{"formula": "InAl2Sb3", "sg": "P3m1", "case": "(11-20) surface, 4.5 Å film", "xc": "DFT (LDA)", "remark": "doubtful: it includes the strain energy of another functional's geometry", "surface energy [J/m²]": 0.6}
{"formula": "ordered In0.5Al0.5As", "sg": "Ima2, No. 46", "case": "V_Al^0 (site 2 of 2), vs. pure elements, 32 atoms/cell", "xc": "r2SCAN+rVV10", "remark": "doubtful: it includes the strain energy of another functional's geometry", "E_form [eV]": 4.4}